crystal  symmetry  theory  result
AgRb3O2  No. 72  r2SCAN  density 4.59 g/cm³; energy above competing phases 53 meV/atom; cohesive energy 2.76 eV/atom
BePtPdLi  No. 216  r2SCAN  theoretical band gap 0.00 eV
Bi4Sr3NaI2  No. 139  r2SCAN  width of the hyperbolic range of photon energy 2.30 eV; chroma C* 26; lightness L* 81; redness a* -1; yellowness b* 26; least plasma energy over polarisations 0.36 eV
PtOsZr2Sb2  No. 115  r2SCAN+rVV10  volume 21.2 Å³ per atom